Calculations on Ti7O13 (space group P-1, triclinic) with r2SCAN+U yield a shear modulus of 93 GPa and an E of 242 GPa.
With r2SCAN, we obtain for TaWB2 (space group Amm2) a shear modulus of 216 GPa and an E of 532 GPa.
Calculations on SrGe3Si4 (space group R-3m) with PBEsol yield a shear modulus of 50 GPa and an E of 121 GPa.
With r2SCAN, we obtain for Ga2Y6O (space group P2_1/c, monoclinic) a shear modulus of 36 GPa and an E of 91 GPa.
Calculations on PbGa2Te4 (space group I422) with r2SCAN+rVV10 yield a shear modulus of 16 GPa and an E of 41 GPa.
Calculations on VIn2Te4 (space group P-3m1, trigonal) with r2SCAN+rVV10 yield a shear modulus of 15 GPa and an E of 39 GPa.
Calculations on Ti18Sc17N36 (space group I-4m2, tetragonal) with PBEsol yield a shear modulus of 185 GPa and an E of 446 GPa.
Calculations on Ta4CN3 (space group Pm-3m, cubic) with r2SCAN yield a shear modulus of 157 GPa and an E of 410 GPa.
With r2SCAN, we obtain for ZrMgY2LiN4 (space group R3m, rhombohedral) a shear modulus of 129 GPa and an E of 308 GPa.
Calculations on Ti2PdBa6O11 (space group Immm, orthorhombic) with r2SCAN+rVV10 yield a shear modulus of 54 GPa and an E of 141 GPa.
Calculations on mercury sulfide (space group C2/c, monoclinic) with r2SCAN+rVV10 yield a shear modulus of 14 GPa and an E of 36 GPa.
Calculations on MnNbB4 (space group Immm, orthorhombic) with r2SCAN yield a shear modulus of 176 GPa and an E of 420 GPa.